Crystal & Space group & System & Functional & Theoretical band gap [eV] & expt. \\
\hline
cubic SiO$_2$ & Fd$\bar{3}$m & -2% biaxial strain in the (110) plane & HSE06 hybrid DFT & 7.08 & unstrained SiO2 (quartz, P3121): band gap = 9.0 eV (approximate) \\
trigonal La$_2$YLuO$_6$ & P3m1 & +1% uniaxial strain along [0001], other dimensions held & HSE06@PBE & 6.00 & - \\
cubic PbGeSi$_4$N$_8$ & F$\bar{4}$3m & - & B3LYP & 3.68 & - \\
rhombohedral BaHfO$_2$F$_2$ & R3m & at 1.5 GPa & HSE06@PBE & 6.41 & - \\